Simulation summary

## Ge(BF$_{4}$)$_{2}$ [No. 5]
r²SCAN+rVV10 results
E$_{exf}$ (unrelaxed layer): 36.9 meV Å⁻²
interlayer spacing in the crystal: 5.57 Å
distance of closest approach between atoms of different layers: 2.68 Å

## C$_{6}$H$_{5}$Ag$_{2}$ClO$_{5}$S [No. 14]
r²SCAN+rVV10 results
E$_{exf}$ (unrelaxed layer): 27.7 meV Å⁻²
interlayer spacing in the crystal: 9.31 Å
distance of closest approach between atoms of different layers: 1.84 Å

## Sr(OH)2·H2O [Pmc21]
r²SCAN+rVV10 results
E$_{exf}$ (unrelaxed layer): 171.3 meV Å⁻²
interlayer spacing in the crystal: 6.12 Å
distance of closest approach between atoms of different layers: 1.63 Å

## C18H18AuN6NaO2S6 [P-1]
r²SCAN+rVV10 results
E$_{exf}$ (unrelaxed layer): 16.6 meV Å⁻²
interlayer spacing in the crystal: 8.17 Å
distance of closest approach between atoms of different layers: 2.67 Å

## FrAs$_{2}$S$_{4}$ [No. 2]
r²SCAN+rVV10 results
E$_{exf}$ (unrelaxed layer): 58.4 meV Å⁻²
interlayer spacing in the crystal: 9.44 Å
distance of closest approach between atoms of different layers: 2.73 Å

## silver hexachlororhenate (Ag$_{2}$ReCl$_{6}$) [No. 148]
r²SCAN+rVV10 results
E$_{exf}$ (unrelaxed layer): 29.2 meV Å⁻²
interlayer spacing in the crystal: 5.54 Å
distance of closest approach between atoms of different layers: 3.19 Å

## C$_{15}$H$_{10}$O$_{6}$Zn [No. 13]
r²SCAN+rVV10 results
E$_{exf}$ (unrelaxed layer): 38.8 meV Å⁻²
interlayer spacing in the crystal: 6.37 Å
distance of closest approach between atoms of different layers: 1.64 Å

## RbSb$_{2}$F$_{7}$ [No. 14]
r²SCAN+rVV10 results
E$_{exf}$ (unrelaxed layer): 61.1 meV Å⁻²
interlayer spacing in the crystal: 11.97 Å
distance of closest approach between atoms of different layers: 2.55 Å

## Na$_{2}$Mg(H$_{2}$P$_{2}$O$_{7}$)$_{2}$·4H$_{2}$O [No. 11]
r²SCAN+rVV10 results
E$_{exf}$ (unrelaxed layer): 73.4 meV Å⁻²
interlayer spacing in the crystal: 7.00 Å
distance of closest approach between atoms of different layers: 1.53 Å

## arsenic dioxide (AsO$_{2}$) [No. 7]
r²SCAN+rVV10 results
E$_{exf}$ (unrelaxed layer): 44.2 meV Å⁻²
interlayer spacing in the crystal: 4.88 Å
distance of closest approach between atoms of different layers: 2.41 Å

## RbHg$_{3}$Cl$_{7}$ [No. 12]
r²SCAN+rVV10 results
E$_{exf}$ (unrelaxed layer): 49.6 meV Å⁻²
interlayer spacing in the crystal: 5.39 Å
distance of closest approach between atoms of different layers: 3.02 Å

## C12H12NaO12Tb [C2221]
r²SCAN+rVV10 results
E$_{exf}$ (unrelaxed layer): 244.5 meV Å⁻²
interlayer spacing in the crystal: 15.16 Å
distance of closest approach between atoms of different layers: 1.59 Å